Simulation summary

1. ZrTi7N4 in Cm: GGA-PBEsol formation energy per atom -1.45 eV atom⁻¹
2. Ta₃SbO₁₀ in Pm: GGA-PBE formation energy per atom -2.44 eV atom⁻¹
3. SnTiS2Se2 in P3m1: rVV10 formation energy per atom -0.79 eV atom⁻¹
4. MnGdSb₃ in Pbcm: PBE+U formation energy per atom -0.47 eV atom⁻¹
5. HfTi2NbSi4 in Pmmm: r²SCAN formation energy per atom -0.45 eV atom⁻¹
6. Cu₅In₃O₄ in Cm: DFT-LDA (remark: doubtful: it includes the strain energy of another functional's geometry) formation energy per atom -0.53 eV atom⁻¹
7. Cu4CoPtNi2 in P4/mmm: GGA-PBEsol formation energy per atom 0.05 eV atom⁻¹
8. VTa₅C₄ in P3̄m1: GGA-PBEsol formation energy per atom -0.34 eV atom⁻¹
9. VTi₂S₄Se₂ in P3m1: DFT-LDA (remark: doubtful: it includes the strain energy of another functional's geometry) formation energy per atom -1.20 eV atom⁻¹
10. GaTe, sheet: MACE-MPA-0 (machine-learned potential) formation energy per atom -0.41 eV atom⁻¹
11. Cd₂TeS in P4̄m2: GGA-PBE formation energy per atom -0.51 eV atom⁻¹
12. MoZrSeTe₃ in P3m1: PET-OMat-S (machine-learned potential) (remark: doubtful: it includes the strain energy of another functional's geometry) formation energy per atom -0.61 eV atom⁻¹